We ran SevenNet-0 (machine-learned potential) on Cu10GdSr (P6/mmm, no. 191) and found that its formation energy is -0.1 eV/atom.

When Zn3BeS3Se (R3m, no. 160) is calculated with RPBE, the volume is 21 Å³/atom.